When the Sc_Si-Cl_C complex in 4H-SiC (4H polytype, 0 charge state, at the C site with 4 Si neighbors at 1.89 Å and the Si site with 4 C neighbors at 1.88–1.89 Å) is calculated with r²SCAN (remark: such values missed their lab check), the initial-state ΔBE(C 1s) vs. defect-free crystal (single atom at r = 4.2 Å from defect center) is 0.49 eV.
When one Cl atom on free-standing monolayer h-BN with a four-vacancy pore of one removed N and its three neighbours, its 6 rim atoms exchanged for O is calculated with r2SCAN+rVV10 (remark: not checked against measurements), the further energy gain over its best ordinary site (at a site away from the opening, at coarser settings) is 0.25 eV.
We ran PBEsol ΔSCF on r2SCAN+rVV10 geometries on a surface N atom (bonded to 5 Ta, and to Ta of the adsorbate; 0.6 Å below the adsorbate-free surface's top heavy atom) beside intact adsorbed TaCl5 on TaN(100) (cubic, clean, distorted) (adsorption density 0.65 nm⁻²) (remark: its lab check passed, but had no case like this; the thin slab distorts; the surface is metastable, as it has a lower form; the slab is probably too thin, so it may be 0.4 eV off) and found that its EB(N 1s) (EF = 0, calibrated to one experimental line) is 398.27 eV and its binding energy offset of the nitrogen 1s photoemission peak from the substrate's own peak is -0.36 eV.
When H transfer from adsorbed CH₂CHCHC to the Ni/Si-terminated NiSi(010) surface (unit cell with b < a < c) to give CHCHCHC* and H* is calculated with RPBE//rev-vdW-DF2, the forward activation barrier from the adsorbed reactant is 0.96 eV.
We ran r²SCAN on interstitial vanadium (V, which isn't a vacancy) in zinc-blende GaAs [F-43m] (in the lowest form on its migration path) (remark: this method missed its lab check) and found that its relaxation volume ΔV_rel of the +2 charge state, Fermi energy at the valence band edge is 13.4 Å3 and its Ω_rel for q = +2 with EF at the conduction-band minimum is 48.8 Å3.
We ran harmonic transition-state theory on optB88-vdW//rev-vdW-DF2 on the elementary step Ni(CH₂CHCH₂)₂* → Ni(CH₂CHCH₂)* + CH₂CHCH₂* on NiAl(110) (Al/Ni termination) precovered with 6.4 CH₃ per nm² (0.94 nm² surface supercell) (remark: the same calculation in rev-vdW-DF2 missed its lab check on clean surfaces' barriers; the barrier may be far too high, as the path may not begin at the reactant's lowest pose; the layer rearranges into a higher form than its reference, and a lower one may exist; may be too fast, as any rise to the separated fragments isn't counted) and found that its log₁₀ of the forward rate constant kf (s⁻¹) at 200 °C is -1.4, its log₁₀ of the forward rate constant kf (s⁻¹) at 300 °C is 0.9, its log₁₀ of the forward rate constant kf (s⁻¹) at 400 °C is 2.6 and its log10 of the reactive uptake coefficient at 300 °C, excluding site blocking by the layer is -8.8.
When the reaction Ni* + F* + Si(CH3)3(OCH3)(g) → Ni(OCH3)* + SiF(CH3)3(g) at a top Ni atom (originally bonded to 5 F) on NiF₂ (110) (surface unit cell of 1.20 nm²) is calculated with RPBE//r2SCAN+rVV10 (remark: not checked against measurements), the ligand-uptake reaction energy is -0.41 eV.
When Hf₀.₅Zr₀.₅O₂:Zn (Pca2₁, 3.12% cation-site substitution, 1.56% of O sites vacant for charge balance) (uniform switching through the tetragonal structure, (111) film, ε_biax = -2%, one quasirandom Zr₁₆Hf₁₅ZnO₆₃ cell) is calculated with r2SCAN+rVV10 (remark: this method missed its lab check; the tetragonal structure is distorted; real films switch at far lower fields), the ideal coercive field from the steepest point of the switching energy profile, forward is 12.8 MV/cm and the intrinsic Ec from the steepest slope of the path (backward) is 8.5 MV/cm.
When the reaction Si-H + HBr → Si-Br + H2 of one molecule with one Si-H bond in hydrogenated amorphous silicon carbide (SiC:H) with 42% H (modelled as Si40C44H60) (at one 1.5 Å bond picked for a low transition state, with the attacked Si bonded to 1 H and 3 C, and the leaving H to 1 Si, at the transition state) is calculated with r2SCAN+rVV10 (remark: the glass is a bond-switching model), the Bader effective charge of the Si being attacked is 2.56 e, the Bader charge of the leaving hydrogen is -0.06 e, the net Bader charge on the reacting molecule's Br is -0.69 e and the atoms-in-molecules (AIM) net charge of the transferred hydrogen is 0.02 e.
When the F_Te defect in hexagonal MoTe₂ is calculated with HSE, the nearest-neighbor F-Mo distance (charge state 0) is 2.16 Å and the distance of the F atom from the lattice site, charge 0 is 0.68 Å.
When a Zn atom (neighbours O at 1.93, 1.93 and 2.08 Å; nearest metal Ga at 2.81 Å; 2.14 Å from the defect) at an O vacancy with one H 2.0 Å away (charge 0; as H on metal; the missing O was bonded to 2 Ga and 1 Zn; the metals nearest to the vacant site are Ga at 1.6 Å, Zn at 2.1 Å, Ga at 2.3 Å, Ga at 3.1 Å and Zn at 3.1 Å) in amorphous In-Ga-Zn oxide (In:Ga:Zn = 1:2:1) is calculated with r²SCAN (remark: not checked against measurements; a learned potential made the glass; the isotropic part lacks core polarization; this form is never the stable one in HSE06), the ⁶⁷Zn Fermi contact coupling constant is 225 MHz, the principal value of A(⁶⁷Zn) with the smallest magnitude is 213 MHz, the zinc-67 principal hyperfine parameter A of intermediate magnitude is 217 MHz and the principal ⁶⁷Zn HFCC (largest in magnitude) is 244 MHz.
When the Naᵢ-Ga_Si complex in alpha-quartz SiO₂ (charge +1, spin 1/2, about C1 symmetry, nucleus: O with 2 Si at 1.59 to 1.62 Å, 2.61 Å from the atom with the most spin) is calculated with PBEsol on HSE06 geometries (remark: HSE06, which gave the structure, may spread the hole too far), the isotropic hyperfine interaction with the oxygen-17 nucleus is -0.20 MHz, the anisotropic part b of the ¹⁷O hyperfine interaction (A∥ = a_iso + 2b) is -6.98 MHz, the oxygen-17 quadrupole coupling constant (QCC) is -4.86 MHz and the N↑ − N↓ in the atom's Voronoi cell is 0.041 electrons.
When a slab model of the orthorhombic Pca21 HfO₂ (101) surface (free-standing, 8 cation layers) (polar axis along c, 1 O per surface replaced by 2 Cl each, per 36 Å² cell) is calculated with r2SCAN+rVV10 (remark: not checked against measurements; it may have no barrier to the lower form; only metastable), the average Bader charge on the cations of cation plane 7, counting from the surface with positive polarization charge is 2.66 e and the average Bader charge on the cations of cation plane 8, counting from the surface with positive polarization charge is 2.60 e.
We ran LAK + Landauer transport on the Σ3 [11̄0] (775̄)/(1̄ 1̄ 11) asymmetric tilt boundary in fcc silver (remark: the same calculation in r2SCAN missed its lab check; may depend on the cell's size) and found that its areal resistance is 0.108 fΩ m², its mean electron reflectivity seen from the (775̄) grain is 9.02 %, its mean electron reflectivity seen from the (1̄ 1̄ 11) grain is 8.09 % and its Landauer conductance per unit cross-sectional area is 0.7910 ×10¹⁵ S/m².
When gaseous SbCl2(OSiMe3) (name: dichloro(trimethylsiloxo)antimony) is calculated with ωB97M-V without VV10//ωB97X-D3(BJ), the electric dipole moment is 1.85 D.
When an individual Pd adatom at the Hf(0001) B-step with triangular microfacets is calculated with transition-state theory on RPBE with PBEsol's prefactor (remark: the same calculation in r2SCAN+rVV10 missed its lab check on barriers; the prefactor is assumed, and may be tenfold off), the exchange-mediated step-descent rate per path, 25 °C is 0.024 s⁻¹, the exchange-mediated step-descent rate per path, 100 °C is 16 s⁻¹, the exchange-mediated step-descent rate per path, 250 °C is 25000 s⁻¹ and the exchange-mediated step-descent rate per path, 400 °C is 1.5e+06 s⁻¹.